Calculated properties

tetragonal titanium copper gallium silicide (TiCuGaSi) [P4/nmm] / r2SCAN meta-GGA / unscreened free-carrier plasma energy ħω_p: 4.76 eV / smallest principal Drude plasma energy ħω_p: 4.02 eV / energy of the lowest plasmon mode: 17.08 eV / solar-weighted absorptance of an optically thick sample: 43 % / visible light transmittance of a 10 nm film: 25 % / energy width ΔE of the hyperbolic window: 0.00 eV